Calculated properties

bare W(110), C atom (bonded to 2 H, N and C) of intact adsorbed BuNH2, coverage 0.88 per nm² by r2SCAN ΔSCF on r2SCAN+rVV10 geometries (remark: its lab check passed, but had no case like this) => EB(C 1s) (EF = 0, calibrated to one experimental line) 285.98 eV
α-Al2O3 in R-3c, Ca on Al's site next to La on Al's site, charge 0, spin 1/2, about C1 symmetry by hybrid DFT (HSE06) => total aluminum spin population -0.01 electrons, total calcium spin population 0.00 electrons, total lanthanum spin population 0.03 electrons, total oxygen spin population 0.98 electrons
near-interface O vacancy complexed with 2 H atoms for HfO₂/SiO₂ on Si₀.₇₅Ge₀.₂₅(001) strained to Si, in amorphous SiO₂ on top of Si₀.₇₅Ge₀.₂₅(001), 2.8 Å away from their boundary, interface 1 by hybrid DFT (HSE06) (remark: one site in one model; not checked against measurements) => E_bind(2 H) referenced to free atoms, positive for binding, q = 0 for both initial and final states 6.88 eV, binding energy relative to 2 free H atoms (positive if bound), Fermi level at the VBM of Si₀.₇₅Ge₀.₂₅ 6.88 eV, Eb relative to 2 isolated H atoms (Eb > 0 if bound), EF at midgap of Si₀.₇₅Ge₀.₂₅ 6.88 eV, Eb relative to 2 isolated H atoms (Eb > 0 if bound), EF at the conduction band minimum of Si₀.₇₅Ge₀.₂₅ 6.88 eV
Mo monomer on Al(111) with a quarter of the first-layer atoms replaced by Ta by RPBE (remark: the same calculation in r2SCAN+rVV10 missed its lab check on metal adatoms; the added element's arrangement is assumed) => adatom adsorption energy, E_ads = E(slab+atom) − E(slab) − E(atom) -2.973 eV
Ge4Se3S in P-1, Y on Ge's site, an ordered alloy, on the 2i site with 1 S + 2 Se neighbours at a mean 2.53 Å by r2SCAN+rVV10 => net atomic charge of Y from Bader analysis, defect charge state +1 1.95 e
silanol-terminated SiO₂ (α-cristobalite, (101) face) with 4.9 single ≡Si–OH sites per nm², Si atom (in C4H13N2OSi; bonded to O and 2 N, and to O of the surface) of the adsorbed product of the step O-SiH(NMe2)2* + H2O2 → O-Si(NMe2)2(OH)* + H2O (earlier: SiH(NMe2)3 binds at O-H and loses NMe2 as HNMe2), surface coverage 0.61 nm⁻² by HSE06 ΔSCF on r2SCAN+rVV10 geometries (remark: not checked against measurements; the product may have lower forms) => Si 2p3/2 binding energy shift referenced to Si bonded to H and 3 N in gaseous SiH(NMe2)3 1.62 eV
monoclinic HfO₂ (011) twin boundary, Si on Hf site, most stable site, charge 0, one solute atom per 1.13 nm² by DFT (r2SCAN) => d_min(Si-O) at the Si solute 1.64 Å, Bader partial charge of the Si impurity atom 3.32 e, Voronoi cell volume of the Si solute 6.8 Å3
amorphous Ga₂O₃ (a-Ga₂O₃), O atom (bonded to 3 Ga; 2.74 Å from the defect) (the higher in coupling of 2 such) at interstitial H (charge -1; as H on metal; nearest metals Ga at 1.6 Å, Ga at 1.8 Å, Ga at 2.8 Å, Ga at 2.8 Å and Ga at 3.0 Å) by LAK on r2SCAN geometries (remark: such values missed their lab check; a learned potential made the glass; usually not the lowest form at this charge; includes a lasting rearrangement of the glass) => oxygen-17 quadrupolar coupling C_Q 5.84 MHz
amorphous In-Ga-Zn-O (In:Ga:Zn = 3:2:1), O atom (bonded to 1 In and 2 Ga; 2.78 Å from the defect) at an O vacancy holding two H (charge 0; as two H on metals; the missing O was bonded to 1 In, 1 Ga and 1 Zn; nearest metals Ga at 1.8 Å, Zn at 1.9 Å, In at 2.2 Å, Ga at 3.2 Å and Ga at 3.5 Å) by HSE06 on r2SCAN geometries (remark: such values missed their lab check; a learned potential made the glass) => oxygen-17 quadrupolar coupling C_Q 6.13 MHz
MgO in Fm-3m, B on O's site, neutral, 3 unpaired electrons, 1e20 defects/cm³ by PBEsol (partly with r2SCAN force constants) + T-matrix and Boltzmann transport (remark: the same calculation in r2SCAN missed its lab check; leaves out scattering by the defect's spin or reorientation) => kL (T = 200 K) 70.4 W/mK, kL (T = 400 K) 34.2 W/mK, kL (T = 600 K) 22.1 W/mK
amorphous gallium zinc oxide with an atomic Ga:Zn ratio of 2:1, Zn atom (neighbours O at 1.93, 1.97 and 2.05 Å; H at 1.63 Å; nearest metal Ga at 2.71 Å; 1.63 Å from the defect) at interstitial H (charge -1; as H on metal; nearest metals Zn at 1.6 Å, Ga at 1.9 Å, Ga at 2.9 Å, Ga at 2.9 Å and Ga at 3.0 Å) by HSE06 on r2SCAN geometries (remark: such values missed their lab check; a learned potential made the glass; usually not the lowest form at this charge) => QCC C_Q for Zn-67 26.1 MHz, EFG asymmetry parameter η 0.84
reaction Al(CH₃)₃* → Al(CH₃)₂* + CH₃* on Al/Ni-terminated NiAl(110) precovered with 3.2 CH₂CHCH₂ per nm², simulation cell of 0.94 nm² in the surface plane by r2SCAN+rVV10//rev-vdW-DF2 (remark: this method puts whole depositions too far uphill) => ΔrE for separately adsorbed species -0.28 eV
Si₂Cl₆(ads) → SiCl₂SiCl₃(ads) + Cl(ads) on MoSi₂(112) (tetragonal, Si termination, Br precoverage 4.8 nm⁻²), simulation cell of 1.24 nm² in the surface plane by optB88-vdW//rev-vdW-DF2 (remark: the same calculation in rev-vdW-DF2 missed its lab check on clean surfaces' barriers; the surface itself rearranges; the layer rearranges into a higher form than its reference, and a lower one may exist; the saddle is mainly another motion than the bond's breaking) => Ea from the adsorbed reactant 1.59 eV, TS energy vs. gas-phase reactant 1.04 eV
amorphous In-Ga-Zn oxide (In:Ga:Zn = 1:4:1), O atom (bonded to 2 In and 2 Ga at 1.90 to 2.46 Å), defect-free, quenched sample 5 by r2SCAN with semicore states (remark: such values missed their lab check; a learned potential made the glass) => oxygen-17 quadrupolar coupling C_Q 2.19 MHz
amorphous In-Ga-Zn oxide (In:Ga:Zn = 1:1:2), O atom (bonded to 2 Ga and 1 Zn; 2.54 Å from the defect) at interstitial H (charge -1; as H on metal; nearest metals Ga at 1.7 Å, In at 1.9 Å, Zn at 2.8 Å, Zn at 2.9 Å and Zn at 3.2 Å) by DFT (r2SCAN) (remark: such values missed their lab check; a learned potential made the glass; usually not the lowest form at this charge) => oxygen-17 quadrupolar coupling C_Q 5.16 MHz, EFG asymmetry parameter η 0.66
nearest-neighbor N_Se–N_Se pair on opposite sides of a free-standing 2H-MoSe₂ monolayer by hybrid DFT (HSE06) (remark: not checked against measurements) => formation energy of the neutral defect relative to gas-phase N₂ and solid Se 3.23 eV
amorphous ZrO₂ capacitor with TiN(001) electrodes and 5.2 excess O atoms per nm², O atom (bonded to 3 Zr at 2.07 to 2.23 Å; 0.6 Å from the defect's centre; 4.5 Å into the amorphous ZrO2 from the electrode's outer plane) at an O vacancy (3.9 Å into the amorphous ZrO2 from the electrode's outer plane) in a stack by PBEsol ΔSCF on r2SCAN geometries (remark: atoms' shifts narrowly missed their lab check; one small model of the interface; includes a wider rearrangement of the stack; atoms move off their sites; the defect has rebonded away from its first site) => change in the same atom's O 1s binding energy on introducing the defect 0.28 eV, O 1s initial-state shift referenced to the same atom without the defect 0.29 eV, final-state relaxation contribution to the O 1s BE shift vs. the same atom with no defect -0.01 eV
(100) surface of Si₀.₅Ge₀.₅ whose dimers each carry OH on silicon and H on germanium, on alternate sides of the row, etch step (*GeH)(*Si)2Si(OH) + HF(g) + H2O(g) → (*GeH)(*Si)SiF(OH) + *SiH + H2O(g) (HF breaking the Si-Si back bond, with H2O as the proton's relay), scission of the 2.35 Å bond at the Si center initially coordinated by one O (1.66 Å), two Si (2.35, 2.36 Å) and one Ge (2.47 Å), 1.22 nm² cell by HSE06-D3(BJ)//r2SCAN+rVV10 (remark: its k-points omit Γ, so the gap may be too wide; one random arrangement of the alloy; other bonds change too) => computed gap between the highest occupied and lowest unoccupied levels of the thin slab, surface states included, after the step and loss of any gaseous product 2.05 eV, vacuum-referenced energy of the slab's highest occupied state after reaction and desorption of any volatile product -5.12 eV, position of the slab's lowest empty electronic level after the step and loss of any gaseous product (vacuum level set to zero) -3.07 eV
Zn₀.₆₇Mg₀.₃₃O (wurtzite), Si content 4.17% of cation sites, compensating cation vacancies 4.17% of cation sites, σ = 0, single SQS configuration, Zn₂₈Mg₁₆Si₂O₄₈ by hybrid DFT (HSE06) (remark: not checked against measurements) => electromechanical coupling coefficient k_t² 11.9 %
non-crystalline GaF₃, reaction Ga(HCOO)* + 2 F* → Ga vacancy + GaF2(HCOO)(g) at a top Ga atom (originally bonded to 5 F), lateral cell area of 1.39 nm² by r2SCAN+rVV10 (remark: not checked against measurements; one site of one small amorphous model) => desorption energy of the etching product 3.08 eV
gaseous ScH(tBu)2, name: bis(tert-butyl)hydridoscandium by binary-encounter-Bethe (BEB) theory on G0W0 levels//ωB97X-D3(BJ) (remark: not checked against measurements) => total electron-impact ionization cross section at 50 eV 28.3 Å², total electron-impact ionization cross section at 70 eV 29.4 Å², total electron-impact ionization cross section at 100 eV 28.2 Å², total electron-impact ionization cross section at 200 eV 22.0 Å², total electron-impact ionization cross section at 500 eV 12.7 Å², total electron-impact ionization cross section at 1000 eV 7.66 Å²
SiO₂ (amorphous, Si:OH = 6:1, model formula Si₃₆O₇₅H₆), one Cl2 molecule, guest stationary in the most stable position of one cell, its centre 2.83 Å from the nearest atom of the empty glass, nearest guest–host pair Cl–O at 2.58 Å by r2SCAN+rVV10 (remark: the glass is a bond-switching model) => highest harmonic frequency of the guest (host atoms fixed) 510 cm^-1, 2nd highest harmonic eigenfrequency of the guest with the glass immobilised 160 cm^-1, 3rd highest harmonic vibrational wavenumber of the guest in the rigid glass 140 cm^-1, 4th highest harmonic frequency of the guest (host atoms fixed) 110 cm^-1, 5th highest harmonic frequency of the guest (host atoms fixed) 100 cm^-1, 6th highest harmonic frequency of the guest (host atoms fixed) 50 cm^-1
non-crystalline GeSe₂, reaction Se-Se + CH3OH → Se-OCH3 + H-Se of one molecule with one Se-Se bond, at one 2.36 Å bond picked for a low transition state, with the attacked Se bonded to 1 Ge and 1 Se, and the leaving Se to 1 Se and 1 Ge at an angle of 101° to the bond by r2SCAN+rVV10 (remark: not checked against measurements; a learned potential made the glass) => energy of the unreacted molecule adjacent to the bond vs. the isolated molecule and guest-free glass -0.39 eV
bare Pt(111) slab, F atom (bonded to Pt of the surface; one of 2 alike) of reacted NF3 (split into FN (on Pt) and 2 × F (on Pt)), surface coverage 0.94 nm⁻² by PBEsol ΔSCF on r2SCAN+rVV10 geometries (remark: its lab check passed, but had no case like this; other products may be lower) => EB(F 1s) (EF = 0, calibrated to one experimental line) 681.51 eV